DFT results

When hexagonal N5 Si2 Ta2 (No. 194) is calculated with r2SCAN, the energy of formation is -1.23 eV/atom.